Relaxed structures from a DFT study of these cases:
- a C vacancy with 2 N in place of 2 Si beside it near the interface of SiO2 on the polar faces of 4H-SiC
- a C vacancy near the interface of SiO2 on the polar faces of 4H-SiC

They can include metastable forms and reference structures, such as a clean host or a free molecule. Learned potentials proposed many of the starting structures, and made any amorphous part.

A periodic cell (C90H8N2O63Si118, charge +4), relaxed in r2SCAN:
281
Lattice="11.0972 0 0 -0.4268 11.089 0 -0.8096 0.6209 25.9901" pbc="T T T"
C 4.054 4.635 0.508
C 4.929 1.632 0.645
C 3.167 7.63 0.626
C 7.958 1.043 0.731
C 0.959 5.297 0.719
C 6.157 6.865 0.704
C 8.275 9.031 0.702
C 10.846 0.115 0.76
C 1.879 2.386 0.762
C 10.004 3.048 0.785
C 7.024 3.891 0.782
C 9.186 6.063 0.804
C 0.182 8.293 0.809
C 5.3 9.816 0.785
C 2.312 10.565 0.757
Si 3.621 2.902 1.219
Si 2.753 5.866 1.162
Si 6.583 2.177 1.339
Si 5.728 5.137 1.288
Si 4.872 8.088 1.328
Si 1.895 8.828 1.336
Si 7.027 10.325 1.26
Si 1.45 0.663 1.37
Si 0.59 3.576 1.381
Si 8.729 4.315 1.385
Si -0.228 6.603 1.445
Si 7.844 7.337 1.353
Si 9.975 9.509 1.374
Si 4.026 11.046 1.35
Si 9.629 1.365 1.492
C 2.746 5.85 3.136
C 6.591 2.154 3.242
C 3.613 2.901 3.166
C 5.724 5.118 3.204
C 7.872 7.323 3.247
C 4.875 8.074 3.229
C 1.899 8.81 3.241
C 7.03 10.313 3.197
C 4.029 11.036 3.247
C 1.459 0.67 3.266
C 9.596 1.389 3.341
C 0.609 3.611 3.273
C 8.73 4.363 3.269
C -0.226 6.575 3.301
C 9.994 9.526 3.27
Si 6.167 0.429 3.843
Si 3.173 1.181 3.834
Si 5.304 3.396 3.822
Si 2.332 4.133 3.804
Si 4.446 6.345 3.828
Si 6.585 8.579 3.84
Si 0.204 1.895 3.924
Si 8.297 2.638 3.879
Si 10.437 4.848 3.894
Si 7.432 5.599 3.856
Si 1.494 7.08 3.854
Si 9.576 7.812 3.893
Si 3.6 9.306 3.856
Si 0.612 10.03 3.88
Si 8.717 10.754 3.902
C 5.308 3.392 5.746
C 2.329 4.138 5.737
C 6.163 0.423 5.759
C 3.172 1.176 5.761
C 0.194 1.895 5.821
C 8.3 2.641 5.784
C 10.435 4.853 5.79
C 7.439 5.602 5.767
C 4.456 6.347 5.761
C 1.489 7.08 5.767
C 9.579 7.812 5.786
C 6.583 8.577 5.762
C 3.598 9.299 5.776
C 0.613 10.031 5.794
C 8.709 10.759 5.805
Si 6.59 2.151 6.315
Si 3.596 2.908 6.319
Si 4.025 11.022 6.328
Si 1.474 0.66 6.412
Si 9.57 1.394 6.4
Si 0.629 3.631 6.381
Si 8.722 4.372 6.387
Si 5.738 5.116 6.375
Si 2.758 5.853 6.385
Si -0.222 6.584 6.378
Si 7.861 7.338 6.372
Si 4.884 8.075 6.389
Si 1.896 8.803 6.403
Si 9.999 9.534 6.407
Si 7.003 10.288 6.416
C 1.483 0.659 8.339
C 9.557 1.399 8.297
C 6.576 2.141 8.263
C 3.593 2.906 8.284
C 0.645 3.631 8.275
C 8.724 4.359 8.294
C 5.742 5.103 8.303
C 2.759 5.842 8.299
C -0.216 6.588 8.268
C 7.854 7.349 8.26
C 4.879 8.084 8.312
C 1.906 8.807 8.319
C 9.995 9.542 8.305
C 4.021 11.03 8.297
C 6.981 10.311 8.359
Si 4.869 1.665 8.573
Si 9.156 6.133 8.843
Si 1.894 2.397 8.917
Si 10.045 3.111 8.865
Si 7.005 3.834 8.888
Si 4.035 4.624 8.916
Si 1.048 5.353 8.921
Si 6.167 6.845 8.909
Si 3.182 7.563 8.936
Si 0.185 8.31 8.917
Si 8.274 9.067 8.924
Si -0.678 11.264 8.924
Si 7.849 0.959 8.959
Si 5.265 9.809 8.975
Si 2.352 10.518 8.962
C 10.077 3.096 10.733
C 9.146 6.145 10.697
C 1.931 2.386 10.828
C 7.01 3.649 10.814
C 4.06 4.583 10.829
C 1.051 5.344 10.842
C 6.168 6.811 10.804
C 0.174 8.316 10.812
C 8.213 9.122 10.82
C -0.656 11.274 10.816
C 7.758 1.138 10.937
C 3.189 7.546 10.85
C 2.514 10.494 10.919
C 5.094 9.889 10.951
Si 8.784 4.368 11.134
Si 1.513 0.65 11.445
Si 5.796 5.051 11.429
Si -0.264 6.574 11.431
Si 7.863 7.331 11.426
Si 9.978 9.559 11.428
Si 9.623 1.455 11.518
N 6.944 2.291 11.538
Si 0.593 3.644 11.5
Si 2.741 5.855 11.503
Si 4.878 8.027 11.525
Si 1.89 8.761 11.468
Si 6.918 10.372 11.506
Si 3.393 3.097 11.626
N 3.917 10.655 11.594
C 8.754 4.356 12.85
C 6.668 2.197 13.049
C 4.008 10.921 13.111
C 1.464 0.663 13.265
C 5.827 5.09 13.266
C -0.287 6.538 13.328
C 7.898 7.279 13.31
C 1.867 8.778 13.321
C 10.002 9.563 13.283
C 0.566 3.625 13.428
C 2.783 5.85 13.396
C 4.926 8.037 13.437
C 7.022 10.281 13.354
C 9.6 1.459 13.467
C 3.598 2.893 13.451
Si 6.165 0.445 13.783
Si 7.645 5.454 13.832
Si 3.166 1.081 13.879
Si 8.402 2.901 13.899
Si 5.391 3.41 13.874
Si 10.201 4.813 13.901
Si 9.591 7.824 13.884
Si 0.6 10.029 13.914
Si 0.257 1.873 14.043
Si 4.562 6.28 13.962
Si 1.407 7.066 13.956
Si 6.668 8.526 14.016
Si 8.731 10.782 13.971
Si 2.217 4.211 14.102
Si 3.543 9.156 14.053
C 8.713 4.419 15.179
O 5.952 0.672 15.371
H 1.246 7.136 15.401
O 3.052 0.864 15.495
O 5.595 3.552 15.494
O 9.551 7.959 15.501
O 0.651 10.202 15.543
O 4.84 6.096 15.556
O 7.015 8.572 15.625
O 8.733 10.537 15.584
O 0.561 1.679 15.666
O 1.947 4.456 15.687
O 3.329 8.926 15.653
Si 1.612 0.504 16.229
Si 8.514 9.028 16.18
H 8.678 4.43 16.265
Si 5.232 4.811 16.494
Si 6.187 0.796 17.009
Si 2.433 5.085 17.133
O 2.508 6.694 17.061
Si 3.091 8.209 17.137
O 7.469 1.759 17.212
H -0.582 1.882 17.231
O 3.9 4.435 17.315
O 6.313 5.196 17.605
O 6.013 10.391 17.601
O 4.888 1.496 17.681
O 8.844 8.995 17.723
O 4.559 8.152 17.765
O 1.325 11.48 17.813
O 10.007 1.49 17.946
O 2.066 9.05 18.048
Si 8.588 2.129 18.346
O 1.543 4.571 18.362
O 8.722 3.755 18.456
Si 5.621 9.094 18.527
O 8.975 6.472 18.638
Si 8.439 7.98 18.925
O 6.826 8.099 18.923
Si 1.504 10.287 18.948
Si 4.572 2.21 19.121
Si 5.915 5.02 19.223
O 3.01 2.585 19.272
O 5.508 3.474 19.394
Si 8.73 5.064 19.43
H 4.854 5.936 19.629
O 0.075 10.026 19.631
O 8.111 1.427 19.725
Si 1.904 3.673 19.691
O 4.967 9.621 19.884
O 7.259 5.239 20.089
O 2.555 10.599 20.149
O 0.544 2.96 20.199
O 4.988 1.153 20.252
O 9.078 8.552 20.276
O 9.832 4.85 20.58
Si 4.109 10.749 20.631
Si -0.999 9.692 20.801
O 2.444 4.624 20.911
Si 8.644 1.155 21.231
Si -0.521 3.582 21.27
O 9.233 10.978 21.264
O 9.493 2.469 21.682
O 1.058 6.694 21.76
O -0.214 9.044 22.065
O 7.345 0.924 22.193
Si 1.634 5.234 22.184
O 4.548 10.63 22.185
O 0.379 4.214 22.488
Si 0.202 7.651 22.742
Si 5.623 11.503 23.042
O 9.966 6.815 23.2
O 2.501 5.487 23.535
O 5.2 1.533 23.817
O 1.139 7.929 24.049
O 8.813 4.478 24.113
O 4.148 3.703 24.24
O 9.745 2.036 24.312
O 5.075 5.994 24.32
O 3.942 8.197 24.275
O 6.694 8.231 24.294
O 2.399 10.134 24.341
O 8.715 10.367 24.338
O 6.159 10.646 24.301
O -0.004 11.244 24.333
O 2.604 1.611 24.378
Si 9.584 5.89 24.451
Si 3.678 5.172 24.595
Si 4.077 2.199 24.73
Si 2.441 8.573 24.748
Si 5.321 7.517 24.811
Si 7.317 9.669 24.822
Si 1.496 11.333 24.89
Si 9.626 11.629 24.869
Si 8.783 3.126 25.034
O 7.427 2.145 25.336
O -0.109 5.692 25.301
O 8.568 6.786 25.373
H 0.982 3.02 25.656
H 6.243 4.501 25.676
H -0.649 8.863 25.703
H 4.461 10.446 25.681

A periodic cell (C90H8N2O63Si118, charge +4), relaxed in r2SCAN:
281
Lattice="11.0972 0 0 -0.4268 11.089 0 -0.8096 0.6209 25.9901" pbc="T T T"
C 4.052 4.627 0.509
C 3.162 7.621 0.628
C 7.951 1.035 0.748
C 4.925 1.627 0.657
C 0.964 5.296 0.734
C 6.148 6.857 0.71
C 8.266 9.024 0.708
C 10.841 0.11 0.768
C 1.878 2.377 0.772
C 10.003 3.043 0.795
C 7.024 3.884 0.791
C 9.177 6.062 0.826
C 0.175 8.285 0.816
C 5.296 9.81 0.795
C 2.31 10.556 0.766
Si 3.621 2.893 1.225
Si 2.748 5.849 1.158
Si 6.586 2.169 1.347
Si 5.728 5.125 1.287
Si 7.843 7.317 1.347
Si 4.867 8.078 1.327
Si 1.89 8.814 1.336
Si 7.026 10.316 1.266
Si 1.449 0.655 1.373
Si 0.594 3.573 1.379
Si 8.73 4.31 1.388
Si -0.232 6.58 1.435
Si 9.973 9.497 1.37
Si 4.025 11.038 1.358
Si 9.626 1.359 1.496
C 2.747 5.841 3.14
C 3.615 2.894 3.178
C 5.722 5.106 3.212
C 7.868 7.314 3.248
C 4.87 8.067 3.234
C 1.9 8.801 3.245
C 7.024 10.307 3.21
C 1.461 0.662 3.272
C 6.588 2.146 3.256
C 0.61 3.602 3.279
C 8.728 4.349 3.281
C -0.226 6.565 3.305
C 9.992 9.517 3.271
C 4.029 11.032 3.259
C 9.593 1.382 3.352
Si 3.176 1.175 3.843
Si 5.306 3.383 3.839
Si 2.333 4.123 3.809
Si 7.432 5.589 3.85
Si 4.445 6.335 3.822
Si 1.493 7.069 3.846
Si 6.585 8.567 3.833
Si 6.165 0.426 3.859
Si 0.205 1.886 3.92
Si 8.29 2.626 3.892
Si 10.436 4.837 3.89
Si 9.575 7.798 3.881
Si 3.6 9.303 3.859
Si 0.612 10.02 3.871
Si 8.716 10.743 3.898
C 2.334 4.126 5.743
C 6.163 0.418 5.793
C 3.177 1.173 5.773
C 0.198 1.883 5.823
C 8.289 2.623 5.808
C 5.314 3.376 5.776
C 10.432 4.841 5.796
C 7.44 5.59 5.768
C 4.457 6.338 5.761
C 1.491 7.074 5.768
C 9.58 7.8 5.781
C 6.583 8.563 5.758
C 3.604 9.307 5.788
C 0.616 10.022 5.792
C 8.71 10.745 5.805
Si 1.484 0.651 6.395
Si 9.574 1.381 6.389
Si 6.58 2.134 6.39
Si 3.604 2.897 6.358
Si 0.635 3.621 6.372
Si 8.716 4.355 6.377
Si 5.737 5.106 6.365
Si 2.758 5.843 6.373
Si -0.221 6.575 6.364
Si 7.862 7.324 6.354
Si 4.883 8.068 6.372
Si 1.903 8.799 6.384
Si 10.002 9.521 6.391
Si 7.002 10.269 6.406
Si 4.027 11.037 6.372
C 1.498 0.647 8.342
C 9.576 1.375 8.284
C 3.596 2.909 8.282
C 0.64 3.62 8.27
C 8.722 4.346 8.312
C 5.743 5.102 8.305
C 2.755 5.845 8.291
C -0.212 6.578 8.261
C 7.86 7.328 8.25
C 4.879 8.075 8.301
C 1.913 8.804 8.329
C 10.003 9.524 8.296
C 6.987 10.274 8.347
C 4.025 11.055 8.338
C 6.581 2.11 8.378
Si 10.046 3.088 8.847
Si 9.164 6.121 8.826
Si 4.839 1.7 8.928
Si 1.904 2.399 8.905
Si 6.999 3.839 8.859
Si 4.026 4.626 8.907
Si 1.051 5.34 8.905
Si 6.17 6.845 8.888
Si 3.187 7.554 8.916
Si 0.191 8.297 8.898
Si 8.288 9.035 8.905
Si 5.263 9.803 8.94
Si 2.366 10.513 8.902
Si -0.658 11.243 8.902
Si 7.901 0.884 8.964
C 10.059 3.05 10.718
C 9.163 6.123 10.683
N 8.06 0.769 10.757
C 1.946 2.368 10.813
C 4.043 4.612 10.818
C 1.052 5.319 10.829
C 6.17 6.853 10.798
C 3.192 7.556 10.839
C 0.205 8.308 10.801
C 8.258 9.04 10.806
C -0.597 11.238 10.798
C 6.956 3.723 10.869
C 5.118 9.934 10.911
N 2.544 10.478 10.92
Si 8.84 4.361 11.131
Si 1.513 0.671 11.423
Si 9.609 1.375 11.433
Si 3.652 2.872 11.419
Si 5.702 5.157 11.445
Si -0.242 6.552 11.417
Si 7.888 7.305 11.413
Si 10.001 9.535 11.409
Si 7.016 10.324 11.425
Si 0.626 3.595 11.467
Si 2.751 5.822 11.476
Si 4.872 8.049 11.505
Si 1.903 8.733 11.457
C 3.942 10.597 11.604
C 6.71 2.769 11.794
C 8.773 4.381 12.844
C 6.614 2.278 13.068
C 4.006 10.97 13.052
C 1.48 0.648 13.231
C 5.815 5.121 13.284
C -0.278 6.545 13.314
C 7.904 7.286 13.298
C 1.872 8.793 13.298
C 10.007 9.562 13.266
C 7.036 10.321 13.287
C 9.584 1.452 13.411
C 3.617 2.878 13.411
C 0.579 3.619 13.396
C 2.793 5.854 13.377
C 4.926 8.069 13.418
Si 6.149 0.44 13.759
Si 7.655 5.469 13.832
Si 3.158 1.103 13.878
Si 8.467 2.933 13.894
Si 5.308 3.479 13.947
Si 10.237 4.819 13.886
Si 1.417 7.059 13.932
Si 9.598 7.828 13.874
Si 0.596 10.036 13.902
Si 8.738 10.79 13.949
Si 0.258 1.873 13.997
Si 2.25 4.182 14.05
Si 4.551 6.314 13.969
Si 6.676 8.55 13.979
Si 3.531 9.14 14.051
C 8.744 4.432 15.176
O 5.975 0.671 15.346
H 1.253 7.171 15.372
O 3.036 0.854 15.489
O 5.569 3.622 15.546
O 9.544 7.962 15.489
O 0.641 10.203 15.528
O 0.561 1.682 15.6
O 1.989 4.453 15.644
O 4.83 6.163 15.567
O 7.009 8.604 15.586
O 3.327 8.94 15.645
O 8.732 10.544 15.559
Si 1.572 0.525 16.213
Si 8.51 9.039 16.162
H 8.713 4.415 16.262
Si 5.217 4.898 16.535
Si 6.215 0.788 16.994
O 2.459 6.717 17.035
Si 2.405 5.102 17.1
Si 3.064 8.22 17.135
O 7.54 1.696 17.183
O 3.888 4.514 17.347
O 6.302 5.275 17.64
O 5.995 10.375 17.573
O 4.933 1.524 17.656
O 8.82 8.995 17.706
O 4.526 8.152 17.772
O 1.277 11.502 17.804
O 10.024 1.511 17.938
O 2.038 9.075 18.025
O 1.508 4.57 18.317
Si 8.591 2.118 18.362
H -0.326 1.777 18.489
O 8.694 3.747 18.46
Si 5.603 9.093 18.523
O 8.957 6.465 18.621
Si 8.423 7.974 18.91
O 6.809 8.096 18.909
Si 1.484 10.305 18.941
Si 4.58 2.23 19.096
O 3.011 2.603 19.214
Si 5.914 5.051 19.26
O 5.508 3.498 19.374
Si 8.726 5.062 19.429
Si 1.9 3.684 19.646
O 0.058 10.053 19.634
O 8.051 1.448 19.738
H 4.855 5.954 19.697
O 4.961 9.643 19.873
O 0.533 2.941 20.131
O 7.267 5.246 20.113
O 2.549 10.618 20.125
O 4.975 1.171 20.228
O 9.073 8.542 20.253
O 9.85 4.84 20.554
Si 4.101 10.77 20.625
Si 10.081 9.683 20.803
O 2.429 4.629 20.866
Si 8.615 1.151 21.235
Si -0.514 3.568 21.246
O 9.198 10.967 21.238
O 9.505 2.451 21.649
O 1.045 6.68 21.75
O -0.229 9.025 22.055
O 7.33 0.931 22.204
Si 1.639 5.228 22.168
O 4.536 10.65 22.173
O 0.405 4.176 22.449
Si 0.194 7.635 22.749
Si 5.611 11.502 23.059
O 9.967 6.794 23.207
O 2.516 5.471 23.508
O 5.188 1.528 23.83
O 1.145 7.918 24.038
O 8.82 4.465 24.115
O 4.141 3.693 24.243
O 9.742 2.029 24.308
O 5.07 5.987 24.32
O 3.937 8.191 24.276
O 6.683 8.228 24.295
O 2.389 10.126 24.343
O 8.704 10.367 24.34
O 6.149 10.633 24.3
O -0.011 11.236 24.34
O 2.598 1.602 24.387
Si 9.587 5.88 24.476
Si 3.675 5.164 24.599
Si 4.068 2.194 24.749
Si 5.316 7.509 24.819
Si 2.438 8.566 24.756
Si 7.31 9.661 24.831
Si 1.489 11.324 24.902
Si 9.619 11.626 24.879
Si 8.782 3.12 25.043
O 7.43 2.136 25.343
O -0.098 5.652 25.298
O 8.56 6.773 25.373
H 0.987 3.011 25.666
H 6.244 4.491 25.685
H -0.653 8.855 25.709
H 4.455 10.443 25.691

A periodic cell (C90H8N2O63Si118, charge +3, net moment 1 μB), relaxed in r2SCAN:
281
Lattice="11.0972 0 0 -0.4268 11.089 0 -0.8096 0.6209 25.9901" pbc="T T T"
C 4.045 4.63 0.513
C 3.155 7.624 0.632
C 4.919 1.629 0.66
C 0.958 5.299 0.737
C 6.141 6.86 0.714
C 8.259 9.028 0.712
C 10.835 0.113 0.772
C 7.945 1.039 0.751
C 1.872 2.381 0.774
C 9.997 3.047 0.796
C 7.016 3.887 0.795
C 9.17 6.065 0.826
C 0.169 8.289 0.818
C 5.289 9.813 0.799
C 2.303 10.559 0.77
Si 3.614 2.896 1.234
Si 2.741 5.852 1.167
Si 5.72 5.128 1.296
Si 4.86 8.082 1.335
Si 1.883 8.818 1.344
Si 7.018 10.32 1.274
Si 1.444 0.659 1.381
Si 6.579 2.172 1.354
Si 0.589 3.576 1.385
Si 8.723 4.314 1.393
Si -0.239 6.583 1.439
Si 7.837 7.32 1.352
Si 9.966 9.5 1.377
Si 4.019 11.041 1.367
Si 9.619 1.363 1.502
C 2.74 5.844 3.142
C 3.608 2.896 3.182
C 5.714 5.109 3.216
C 4.863 8.071 3.238
C 1.894 8.805 3.248
C 7.017 10.31 3.213
C 1.455 0.666 3.275
C 6.58 2.149 3.258
C 0.603 3.606 3.278
C 8.72 4.351 3.281
C -0.234 6.568 3.304
C 7.86 7.317 3.25
C 9.984 9.521 3.273
C 4.023 11.035 3.263
C 9.585 1.385 3.353
Si 5.298 3.385 3.848
Si 2.325 4.126 3.816
Si 4.437 6.34 3.831
Si 6.577 8.57 3.84
Si 6.157 0.43 3.87
Si 3.17 1.176 3.857
Si 0.197 1.89 3.925
Si 8.281 2.629 3.899
Si 10.428 4.84 3.894
Si 7.425 5.591 3.856
Si 1.485 7.072 3.851
Si 9.569 7.802 3.886
Si 3.593 9.309 3.872
Si 0.605 10.024 3.88
Si 8.709 10.746 3.905
C 2.327 4.129 5.742
C 6.157 0.422 5.795
C 3.172 1.174 5.781
C 0.189 1.887 5.819
C 8.278 2.626 5.809
C 5.305 3.379 5.778
C 10.423 4.844 5.793
C 7.431 5.592 5.767
C 4.449 6.344 5.767
C 1.483 7.077 5.763
C 9.572 7.803 5.781
C 6.576 8.566 5.762
C 3.597 9.313 5.794
C 0.608 10.025 5.79
C 8.703 10.748 5.808
Si 1.475 0.656 6.41
Si 9.567 1.386 6.394
Si 6.569 2.137 6.407
Si 3.595 2.899 6.373
Si 0.626 3.624 6.376
Si 8.709 4.357 6.381
Si 5.729 5.107 6.372
Si 2.747 5.846 6.378
Si -0.227 6.577 6.367
Si 7.856 7.326 6.358
Si 4.873 8.076 6.382
Si 1.893 8.801 6.397
Si 9.998 9.524 6.396
Si 6.994 10.274 6.41
Si 4.024 11.041 6.403
C 7.853 7.329 8.249
C 1.489 0.651 8.324
C 9.566 1.378 8.283
C 3.584 2.913 8.279
C 0.629 3.625 8.266
C 8.713 4.348 8.307
C 5.735 5.104 8.303
C 2.746 5.85 8.288
C -0.221 6.579 8.257
C 4.873 8.084 8.318
C 1.902 8.805 8.31
C 9.998 9.527 8.294
C 6.566 2.115 8.382
C 6.981 10.275 8.356
C 4.031 11.059 8.358
Si 10.038 3.091 8.847
Si 9.158 6.12 8.826
Si 1.89 2.397 8.909
Si 6.991 3.839 8.862
Si 4.013 4.628 8.906
Si 1.042 5.343 8.907
Si 6.163 6.843 8.894
Si 3.168 7.563 8.924
Si 0.189 8.298 8.903
Si 8.289 9.033 8.903
Si 5.264 9.81 8.933
Si -0.657 11.248 8.906
Si 7.889 0.892 8.961
Si 4.818 1.716 8.995
Si 2.359 10.514 8.962
C 10.048 3.049 10.715
C 9.153 6.115 10.68
N 8.036 0.754 10.751
C 1.925 2.385 10.811
C 4.035 4.616 10.812
C 1.045 5.327 10.827
C 6.164 6.85 10.797
C 3.192 7.559 10.837
C 0.186 8.291 10.8
C 8.252 9.03 10.8
C -0.611 11.244 10.799
C 6.949 3.722 10.867
N 5.184 9.832 10.91
C 2.53 10.485 10.895
Si 8.833 4.358 11.13
Si 1.546 0.647 11.409
Si 9.606 1.369 11.428
Si 3.655 2.858 11.375
Si 5.691 5.157 11.44
Si -0.25 6.557 11.414
Si 7.882 7.294 11.41
Si 10.009 9.536 11.403
Si 7.036 10.308 11.415
Si 0.626 3.598 11.463
Si 2.751 5.83 11.471
Si 4.865 8.05 11.497
Si 1.895 8.771 11.451
C 3.898 10.604 11.613
C 6.708 2.773 11.797
C 8.77 4.381 12.842
C 6.609 2.28 13.067
C 4.018 10.922 13.124
C 1.475 0.657 13.236
C 5.81 5.121 13.279
C -0.283 6.545 13.312
C 7.9 7.284 13.293
C 1.865 8.78 13.311
C 10.003 9.564 13.263
C 7.017 10.317 13.265
C 9.577 1.452 13.405
C 3.617 2.873 13.393
C 0.574 3.621 13.396
C 2.789 5.852 13.372
C 4.921 8.069 13.4
Si 6.128 0.436 13.767
Si 7.648 5.467 13.825
Si 3.169 1.094 13.869
Si 8.461 2.932 13.886
Si 5.297 3.478 13.933
Si 10.235 4.82 13.881
Si 1.417 7.063 13.931
Si 9.597 7.829 13.865
Si 0.606 10.038 13.896
Si 8.732 10.789 13.929
Si 0.262 1.87 13.993
Si 2.255 4.176 14.035
Si 4.544 6.32 13.954
Si 6.661 8.542 13.963
Si 3.538 9.187 14.035
C 8.737 4.431 15.171
O 6.016 0.68 15.359
H 1.241 7.127 15.374
O 3.033 0.881 15.493
O 5.559 3.622 15.538
O 9.53 7.964 15.484
O 0.638 10.212 15.529
O 8.705 10.546 15.543
O 0.543 1.69 15.606
O 2.011 4.441 15.639
O 4.828 6.169 15.558
O 6.991 8.605 15.574
O 3.338 8.927 15.64
Si 8.493 9.04 16.143
Si 1.57 0.537 16.201
H 8.701 4.414 16.256
Si 5.218 4.902 16.519
Si 6.228 0.791 16.998
O 2.462 6.715 17.045
Si 2.415 5.101 17.088
Si 3.066 8.222 17.116
O 7.549 1.703 17.205
O 3.9 4.524 17.356
O 6.31 5.271 17.626
O 6.003 10.379 17.587
O 4.944 1.527 17.661
O 8.803 9.001 17.691
O 4.521 8.156 17.782
O 1.276 11.509 17.799
O 10.03 1.501 17.967
O 2.041 9.076 18.019
O 1.515 4.567 18.308
Si 8.6 2.123 18.375
H -0.312 1.782 18.496
O 8.713 3.753 18.468
Si 5.6 9.094 18.525
O 8.965 6.475 18.624
Si 8.421 7.984 18.9
O 6.806 8.094 18.915
Si 1.49 10.311 18.925
Si 4.587 2.236 19.095
O 3.018 2.608 19.222
Si 5.918 5.056 19.242
O 5.512 3.505 19.378
Si 8.731 5.072 19.429
Si 1.905 3.693 19.64
O 0.068 10.057 19.635
H 4.862 5.963 19.68
O 8.051 1.465 19.754
O 4.97 9.646 19.882
O 0.536 2.953 20.132
O 7.268 5.253 20.103
O 2.555 10.626 20.113
O 4.98 1.18 20.232
O 9.072 8.56 20.24
O 9.848 4.851 20.564
Si 4.104 10.777 20.62
Si 10.085 9.691 20.796
O 2.429 4.64 20.863
Si 8.62 1.16 21.244
Si -0.51 3.577 21.248
O 9.206 10.976 21.24
O 9.514 2.458 21.658
O 1.042 6.688 21.752
O -0.237 9.027 22.053
O 7.335 0.937 22.216
Si 1.642 5.236 22.166
O 4.533 10.661 22.174
O 0.409 4.183 22.451
Si 0.188 7.639 22.75
Si 5.608 11.51 23.062
O 9.962 6.796 23.208
O 2.516 5.483 23.506
O 5.186 1.537 23.833
O 1.136 7.925 24.04
O 8.818 4.466 24.114
O 4.126 3.696 24.244
O 9.738 2.031 24.312
O 5.065 5.989 24.324
O 3.929 8.189 24.279
O 6.674 8.233 24.299
O 2.383 10.128 24.347
O 8.696 10.372 24.343
O 6.142 10.637 24.302
O -0.016 11.238 24.345
O 2.595 1.6 24.388
Si 9.582 5.882 24.478
Si 3.669 5.168 24.605
Si 4.062 2.197 24.755
Si 5.308 7.512 24.826
Si 2.431 8.568 24.763
Si 7.302 9.665 24.838
Si 1.484 11.325 24.909
Si 9.614 11.628 24.887
Si 8.778 3.122 25.048
O 7.425 2.139 25.344
O -0.102 5.66 25.298
O 8.55 6.772 25.372
H 0.982 3.013 25.668
H 6.235 4.494 25.689
H -0.659 8.861 25.712
H 4.448 10.446 25.695
